According to r2SCAN meta-GGA, a neutral missing vanadium atom (Va_V) (8-fold site) in V6Mo5Ir (Immm, #71) (24-atom supercell, referenced to the pure elements) has an E_form of 3.83 eV.

At the MACE-MPA-0 (machine-learned potential) level, Fe3RhPd2 (Cmmm, #65) (remark: without LO-TO splitting) shows an ω_max(Γ) of 198 cm⁻¹.

At the DFT (PBEsol) level, a (100) slab of BaGa2Ge2 (I4/mmm, #139) (thickness t = 4.5 Å) shows a γ_surf of 0.66 J/m².

According to r2SCAN meta-GGA, a (100) slab of TaCo4Ga3 (I4/mmm, #139) (thickness t = 6.1 Å) has an avg. NN distance rNN of 2.457 Å, a z_max − z_min of the slab's atomic positions of 4.412 Å and a smallest interatomic separation of 2.395 Å.

At the DFT (PBEsol) level, a (100) slab of Sc2Cu2Zn (P4/mbm, #127) (thickness t = 3.5 Å) shows an electron work function of 3.46 eV.

At the DFT (PBEsol) level, Sn substituting for Cu in Ir4Cu3O12 (Im-3) (1 in 6) shows a ΔE_sub of -1.53 eV.

At the DFT (PBEsol) level, a neutral Al vacancy in CoAl2 (P4/mmm) (24-atom cell) shows a density of states within about 0.4 eV of the Fermi energy of 0.453 states/eV per atom.

At the PBEsol+DMFT level, a N-on-C substitution (N_C) (site 4 of 8) in Ta4MoSi3C8 (P3m1, #156) (1-in-24 replacement) shows a max. long-lived d moment (PM state) of 0.377 Bohr magnetons and a highest instantaneous on-site magnetic moment of the d electrons of 1.805 Bohr magnetons.

At the HSE06 hybrid DFT level, a (010) slab of BaZnP (C2/m, #12) (thickness t = 12.5 Å) (remark: doubtful: this k-mesh is coarse for a metal) shows an E_vac − E_CBM of 2.34 eV.

At the HSE06 hybrid DFT level, neutral B in an interstitial position (B_i) in Pt2Cu3 (C2/m, #12) (platinum-rich, 30 atoms/cell) (remark: doubtful: it includes the strain energy of another functional's geometry) shows an E_form of 0.78 eV.

According to DFT-LDA, a N-on-P substitution (N_P) (next to 3 Al and 1 In) in InAl3PAs3 (P3m1, #156) (1-in-6 replacement) (remark: doubtful: it includes the strain energy of another functional's geometry) has a ΔE_sub of 0.38 eV.

At the r2SCAN meta-GGA level, a Ta-on-Ti substitution (Ta_Ti) in TiNb2Ga2 (P4/mbm, #127) (1-in-6 replacement) shows an a of 6.869 Å, a unit-cell edge length c of 3.517 Å, an average distance from the dopant site to its 4 nearest neighbors of 2.740 Å and a relative change in mean atomic volume of 0.036 %.

According to r2SCAN meta-GGA, Ni5In2Sn (Cmmm, #65) has an atomic volume of 14.0 Å³/atom.

At the HISS level, the (010) surface of GdTaO4 (P2/c) (5.5 Å film) shows a magnetization M of 1.17 μB/atom.

At the r²SCAN+SOC level, a (100) slab of RhPt3 (I4/mmm, #139) (thickness t = 5.8 Å) (remark: doubtful) shows a density of states within about 0.2 eV of the Fermi energy of 1.617 states/eV per atom.

According to SevenNet-0 (machine-learned potential), a (10-10) slab of SrLa2 (P-3m1, #164) (thickness t = 16.4 Å) has a γ_surf of 0.18 J/m².

At the PET-OMAD-S (machine-learned potential) level, BaAuBiSe3 (P2_1/m, #11) shows a Voigt–Reuss–Hill shear modulus of 14.90 GPa, an E_VRH of 38.99 GPa, a Hill-averaged Poisson ratio of 0.308, a polycrystalline longitudinal sound velocity of 2.668 km s⁻¹, an aggregate shear-wave velocity VS of 1.404 km s⁻¹ and a Debye temperature from elastic constants of 152.9 K.

According to DFT-LDA, Mg5Ni (P-62m, #189) has a density of states within about 0.4 eV of the Fermi energy of 0.432 states/eV per atom.

At the DFT (PBEsol) level, a neutral In-on-As antisite (site 2 of 2) in In3P2As (Pm) (24-atom cell, from the pure elements) (remark: doubtful) shows an E_form of 1.98 eV.

At the HSE06 hybrid DFT level, a (11-20) slab of SrFeO6I (P312, #149) (thickness t = 7.8 Å) (remark: not the ground state) shows a computed Eg of 1.58 eV.

At the r²SCAN0 level, a substitutional Te impurity (Te_I) (site 3 of 4) in I (C2, #5) (1-in-24 replacement) (remark: doubtful) shows a computed largest Eg near the Fermi energy of 1.424 eV. As measured, undoped I2 (orthorhombic) has a band gap of 1.3 eV (approximate value).

At the DFT (PBEsol) level, BaBi2O6 (Fddd) shows a heat of formation of -1.41 eV/atom.

According to HSE06 hybrid DFT, a (001)-oriented film of Y3Ag8 (roughly 11 Å in thickness, a {210} face of the cubic parent, outermost silver substituted with copper) has a computed Eg of 0.00 eV.

At the r2SCAN meta-GGA level, BaLaZn2Si2 (P-3m1, #164) shows a heat of formation of -0.60 eV/atom.